Computed values

ScPt5 (Cmmm), neutral Sc vacancy (V_Sc)
functional: r²SCAN
total magnetic moment difference (cell with one vacancy minus perfect cell): 0.00 μ_B

Al2VO4 (Pnma), neutral vanadium vacancy (Vac_V)
functional: r²SCAN+U
total magnetic moment difference (cell with one vacancy minus perfect cell): 1.07 μ_B